YPdAl5 (P4/mmm) / rVV10 / K0 87 GPa
Pb4H6Cl10Si4 (P-1), at 3 GPa / HSE06+D3 / calculated lowest direct band-gap energy E_dir 2.774 eV
CoFeBi₂O₈ (#65) / TM / magnetic moment per atom 0.37 μB/atom
Ti₃NbSe₃Te₅ (#156) / DFT (LDA) / average DOS within approximately ±0.4 eV of the Fermi level 0.687 states/eV per atom
Ga₂Al₂PAs₃ (#156), +2% uniaxial strain along [0001] / DFT-r2SCAN / calculated band gap 1.40 eV
BaFePdP₂ (#22), on the lattice of BaFeNiP2 / MACE-MPA-0 (machine-learned potential) / Voigt–Reuss–Hill shear modulus 43.22 GPa / modulus of elasticity (Hill average) 113.6 GPa / isotropic Poisson ratio (VRH) 0.314 / longitudinal wave velocity of the polycrystalline aggregate 4.933 km/s / transverse wave speed cT in a polycrystalline solid 2.567 km/s / Debye temperature derived from elastic moduli 324.5 K
ZrRuCoGa (#216) / r²SCAN-L / formation enthalpy -0.50 eV/atom
Al6BSb7 (R3m) / DFT-r2SCAN / average DOS within approximately ±0.4 eV of the Fermi level 0.057 states/eV per atom
Al₃B₄N₆As (#160), +1.6% biaxial strain in the (0001) plane, other dimensions held / DFT-PBEsol / R at 589 nm 11.52 % / refractive index at a wavelength of 589 nm 2.015 / extinction coefficient at 589 nm 0.137 / refractive index at a wavelength of 193 nm 2.766 / extinction coefficient at 193 nm 1.188
Sn₆Ge₇C₃ (#6) / vdW-DF-C09 / average DOS within approximately ±0.4 eV of the Fermi level 0.251 states/eV per atom
Lu₂AlSi₂ (#71) / DFT-HSE06 (remark: doubtful: it includes the strain energy of another functional's geometry) / formation enthalpy -0.74 eV/atom
anti-K2NiF4-type K₄OBr₂, +1% uniaxial strain along [110] / vdW-DF-cx / electron effective mass m* 0.40 m0
Ba₃SiAlSn₂ (#44) / HISS+SOC / calculated band gap 0.00 eV
C₈H₈BrNO₂ (#4) / r²SCAN+D3(BJ) / calculated band gap 2.62 eV
AuSbSn (#166) / DFT-PBEsol / formation enthalpy -0.07 eV/atom
CdMg₂ZnS₄ (#156), P3m1 order with 40% unlike pairs / B3PW91 (remark: doubtful: it includes the strain energy of another functional's geometry) / configurational energy relative to the ordered P3m1 structure containing 20% unlike pairs -0.587 meV/atom